Calculated properties

r2SCAN on r2SCAN+rVV10 geometries run on SiO₂ (amorphous, dried, strained and exposed Si, free OH: 1.4/nm²), intact adsorbed BuOH, adsorbate coverage of 0.69 per nm² (remark: one small patch, and a learned potential made the glass; the surface is metastable, as it has a lower form) finished: adsorbate-induced VL shift vs. the surface before adsorption = -0.92 eV